First-principles data

Task: estimate the GGA-PBE result for tetragonal In2SbAs [P-4m2].
Answer: enthalpy of mixing ΔH_mix from the F-43m end members InAs and InSb 20.90 meV/atom